Computed values

Ba-doped antipolar orthorhombic Pbca Hf₀.₅Zr₀.₅O₂ with 6.25% Ba on the cation sites and 3.12% charge-compensating O vacancies on the O sites, clamped to the polar phase's (001) plane at +2% biaxial strain, in its own lowest orientation, one quasi-random Hf15Zr15Ba2O62 cell | r2SCAN+rVV10 (remark: not checked against measurements) | shortest edge of the pseudocubic cell: 4.955 Å | middle edge of the pseudocubic cell: 5.136 Å | longest edge of the pseudocubic cell: 5.403 Å
Sr-substituted polar orthorhombic ZrO₂ with Sr on 6.25% of cation sites and 3.12% of the O sites vacant to compensate it, clamped to the polar phase's (111) plane at 0% biaxial strain, in its own lowest orientation, one quasi-random Zr30Sr2O62 cell | r2SCAN (remark: not checked against measurements) | shortest edge of the pseudocubic cell: 5.079 Å | middle edge of the pseudocubic cell: 5.150 Å | longest edge of the pseudocubic cell: 5.307 Å
antipolar orthorhombic (Pbca) ZrO2 with Tb on 18.8% of the cation sites and compensating vacancies on 4.69% of the O sites, stress-free, one quasi-random Zr26Tb6O61 cell | r2SCAN+rVV10 (remark: not checked against measurements; the antipolar phase is strongly distorted; a more distorted form of the stress-free antipolar phase is lower) | shortest edge of the pseudocubic cell: 5.106 Å | middle edge of the pseudocubic cell: 5.166 Å | longest edge of the pseudocubic cell: 5.265 Å
Zn-doped antipolar orthorhombic Pbca Hf₀.₅Zr₀.₅O₂ with 3.12% Zn on the cation sites and 1.56% charge-compensating O vacancies on the O sites, clamped to the polar phase's (111) plane at -2% biaxial strain, in its own lowest orientation, one quasi-random Zr16Hf15ZnO63 cell | r2SCAN (remark: not checked against measurements) | shortest edge of the pseudocubic cell: 4.998 Å | middle edge of the pseudocubic cell: 5.059 Å | longest edge of the pseudocubic cell: 5.214 Å